Computed values

Crystal & Symmetry & System & Functional & Remark & Result \\
\hline
O-site N in amorphous In-Ga mixed oxide ([In]:[Ga] = 3:1) & - & Fermi level at the conduction band minimum, against ½N2 and ½O2 & HSE06 & a learned potential made the glass; not checked against measurements, and a related check on crystals missed & standard deviation of the site-dependent formation energy for the charge state q = +1 0.38 eV; standard deviation of the site-dependent formation energy for the charge state q = -1 0.33 eV \\
the aqueous cleavage of the Si-Si bond of SiH2(OH)-SiH2SiH3 (a cluster model of silicon) by OH⁻ & - & 3 further explicit waters, etchant at 1 mol/L, associative path & LC-ωPBE-D3(BJ)/SMD//B3LYP-D4 & this method missed its lab check; the change with temperature is unreliable & log10 of the Eyring rate constant per bond (s⁻¹) at 80 °C and 1 M etchant 5.3 \\
ZnO:H (P6_3mc, N_H = 8.8×10²⁰ cm⁻³, substitutional on 2.08% of the O sublattice) & - & periodic array of neutral dopants, at the undoped r2SCAN lattice, site symmetry 3m, no spin-orbit coupling & r2SCAN & not checked against measurements; another form is close in energy, and other methods may prefer it & electron Fermi energy (EF − Ec) with the donors replaced by host atoms and their electrons compensated by jellium 1.064 eV \\
4H-SiC & - & (As_Si + V_C) complex, on the hexagonal site of Si and the quasi-cubic site of C, net spin 1 μB at charge 0 and 0 μB at charge -1 & HSE06 & such values missed their lab check & photoluminescence linewidth at 0 K for recombination of a valence-band hole with the defect in charge state -1 0.34 eV \\
monoclinic HfO2, space group P21/c, doped with lanthanum (12.5% of cation sites) and containing 3.12% compensating oxygen vacancies & - & clamped to the polar phase's (111) plane at +2% biaxial strain, in its own lowest orientation, one quasi-random Hf28La4O62 cell & PBEsol & not checked against measurements & shortest axis of the pseudocubic unit cell 5.036 Å; median of the three pseudocubic lattice parameters 5.173 Å; max(apc, bpc, cpc) 5.341 Å \\
gas-phase electron-impact dissociative ionization e + SbH2F → SbHF⁺ + H + 2e & - & - & B2GP-PLYP-D3(BJ)//ωB97X-D3(BJ) & not checked against measurements & 0 K thermochemical limit for the reaction 11.29 eV \\
amorphous 1:3:6 indium-gallium-zinc oxide & - & O atom (bonded to 1 Ga and 2 Zn; 3.00 Å from the defect) at an O vacancy (charge 0; the missing O was bonded to 2 Ga and 2 Zn; nearest metals Ga at 1.4 Å, Ga at 1.6 Å, Zn at 2.1 Å, Zn at 2.5 Å and Zn at 3.3 Å) & HSE06 on r²SCAN geometries & such values missed their lab check; a learned potential made the glass & ¹⁷O QCC (C_Q) 4.67 MHz \\
gaseous Sn(allyl)Cl3 & - & - & PBE0-D3(BJ) & - & shortest Sn-C bond length (center to ligand) 2.147 Å; r_max(Sn–C), central atom to ligand 3.881 Å; Sn-Cl bond distance, center to ligand 2.314 Å; partial charge on the central Sn from IAO population analysis 1.27 e; Bader charge of the central Sn atom 1.90 e \\
alpha-GeTe & - & Cl_i & DD-RSH-CAM & the guest may have taken a host atom's site & nearest-neighbour Cl–Ge distance, charge state -1 2.30 Å \\
gas-phase electron-impact dissociative ionization CCl2I + e⁻ → I⁺ + CCl2 + 2e⁻ & - & - & ωB97M-V//ωB97X-D3(BJ) & not checked against measurements & 0 K thermochemical limit for the reaction 11.83 eV \\
L21 Ni2HfAl & - & r2SCAN structure & LAK + Boltzmann transport with a constant mean free path & the same calculation in r2SCAN missed its lab check; the mean Hall coefficient's sign depends on the scattering that is assumed & ordinary Hall effect (OHE) coefficient at 295 K (weak field, negative for electrons) 0.076 ×10⁻¹⁰ m³/C \\
diamond cubic Si & Fd-3m & Ga on Si's site next to interstitial C, in its lowest form at each charge & r2SCAN & - & relaxation volume of the defect with charge -1, electron chemical potential at the VBM 9.8 Å3; relaxation volume for q = -1, EF at the CBM 12.6 Å3; (dE_f/dε_∥)_min over orientations, (001) biaxial strain, tension positive, q = -1, EF = E_VBM -166 meV/%; largest (most positive) strain derivative of the formation energy among defect orientations, (001) biaxial tension, charge state -1, Fermi level at the valence band maximum 108 meV/%; lowest slope of formation energy vs. tensile strain among defect orientations, uniaxial stress along [110], charge -1, Fermi level at the valence band maximum -114 meV/%; formation energy change per unit tensile strain under [110] uniaxial stress, highest value over orientations, q = -1, EF at the valence band maximum 111 meV/% \\
polar orthorhombic (Pca21) HfO2 with Mg on 3.12% of the cation sites and compensating vacancies on 1.56% of the O sites & - & (001) film at 0% biaxial strain, one quasi-random Hf31MgO63 cell, uniform polarization reversal with oxygen crossing the cation planes, through Pbcm & r2SCAN & not checked against measurements & polarization switching barrier 173.7 meV per formula unit; energy of the polarization-reversed state with respect to the starting state, for a fixed dopant arrangement 0.0 meV per formula unit; c-axis spontaneous polarization, half the polarization change on switching 68.0 μC/cm2 \\
tetragonal MoSi2 & I4/mmm & diffusion of interstitial Au & r2SCAN & - & transition-state gold magnetic moment 0.0 μB; saddle-point relaxation volume 28.3 Å3; closest Au-Si contact in the saddle-point configuration 2.21 Å; closest Au-Mo contact in the saddle-point configuration 2.60 Å \\
2H-WS2 & P6_3/mmc & Ru_i & G₀W₀@r²SCAN + r²SCAN+rVV10 relaxation energies & a lower state may be missing; less sure for a partly filled d or f shell; a charge may not be stable; not converged with the cell's size; not checked against measurements & (−/2−) defect level above the top of the valence band 1.41 eV \\
TiN(111), with a full layer of NH in the places of the next N & - & reaction N-H* + Hf(NMe2)4 → N-Hf(NMe2)3* + HNMe2 (first ligand exchange), 0.93 nm² cell & r²SCAN+rVV10 & crowded by its periodic images & Bader net atomic charge on the reacting Hf atom, transition state 2.46 e \\
monoclinic InGaZnO4 & P2/m & (Sn_Ga + F_i) complex, Ga and Zn ordered in rows, charge +1, spin 1/2, about Cs symmetry, nucleus: Zn with 4 O at 1.96 to 1.99 Å, 3.53 Å from the atom with the most spin, mean of 2 alike & DD-PBE0 on HSE06 geometries & the isotropic part lacks core polarization & isotropic hyperfine coupling constant of ⁶⁷Zn -8.82 MHz; Zn-67 anisotropic HFCC A_dip (A∥ = A_iso + 2A_dip) -0.86 MHz \\
exit-channel complex of the gas-phase MoCl4 + SiH3 → MoCl3 + SiH3Cl abstraction & - & quartet & PW6B95-D3(BJ)//ωB97X-D3(BJ) & not checked against measurements & H − H(separated reactants) at 298 K -133.0 kJ/mol \\
antipolar orthorhombic (Pbca) Hf0.5Zr0.5O2 with Sm on 12.5% of the cation sites and compensating vacancies on 3.12% of the O sites & - & stress-free, one quasi-random Hf14Zr14Sm4O62 cell & HSE06 on r²SCAN+rVV10 geometries & not checked against measurements; the polar phase is strongly distorted & energy above the polar orthorhombic phase (Pca2_1) 0.5 meV per formula unit \\
amorphous Al2O3 film surface with an areal OH density of 7.2/nm² & - & reaction O-H* + Hf(OiPr)4 → O-Hf(OiPr)3* + iPrOH (Hf(OiPr)4 = tetraisopropoxohafnium), 2.22 nm² cell & HSE06-D3(BJ)//r²SCAN+rVV10 & not checked against measurements; one patch of a glass that a learned potential made; the slab has a lower form & reaction energy before product desorption, relative to the separated reactants -2.91 eV; overall reaction energy, separated reactants to separated products -2.20 eV; reaction energy for desorption of the gaseous product 0.71 eV \\
monoclinic HfO2 & P21/c & B on Hf's site, charge -1, C1 symmetry, local vibrational mode: the 2nd highest of 3 & HSE06 at r²SCAN's lattice & its lab check passed, but had no case like this & harmonic frequency 1168 cm^-1 \\
intermediate in the aqueous oxidation of the Si-Si bond of SiH(GeH3)(SiH3)-SiH3 (a cluster model of SiGe) by H2O2 & - & 3 further explicit waters, etchant at 1 mol/L, multistep oxidation; at this point: with the bond whole & ωB97M-V/SMD//B3LYP-D4 & - & Wiberg bond index of the Si–Si bond to the leaving group 0.94; q_IAO(central Si) 0.02 e; intrinsic atomic orbital (IAO) charge of the departing silicon 0.51 e \\
cubic WN & Pm-3m & Si_W & optB86b-vdW on r²SCAN geometries & not checked against measurements & solution energy of Si relative to bulk Si and bulk W 2.34 eV \\
MgCp2 adsorbed on bare Co(0001) & - & coverage 1.19 per nm², intact & r²SCAN+rVV10 & this method missed its lab check; partly dissociated, with a bond stretched by over 18%; at best metastable, as a reacted form is lower in r2SCAN+rVV10 & adsorption energy, negative when adsorption is favourable -1.57 eV \\